RePt8 in #139 was studied in r2SCAN meta-GGA, where its length of lattice vector a equals 8.368 Å, its length of lattice vector c equals 3.906 Å, its calculated density equals 21.21 g/cm³ and its average nearest-neighbour interatomic distance equals 2.720 Å.

Within DFT-LDA, tetragonal germanium disulfide in #122 (constrained to the SiS2 lattice) is found to have a computed E_gap of 2.23 eV. Measurements on unstrained GeS2 (amorphous) find an optical gap of 3.07 eV.

Within DD-RSH-CAM, rock-salt CaO in Fm-3m (+1.6% biaxial strain in the (111) plane) is found to have a computed E_gap of 7.11 eV. As measured, unstrained CaO (rocksalt, Fm-3m) has a band gap of 6.9 eV.

Within r2SCAN meta-GGA, Nb2PdC in #166 is found to have a DOS within ~0.2 eV of E_F of 0.657 states/eV per atom and a Fermi-surface average of v_F of 4.262 10⁵ m/s.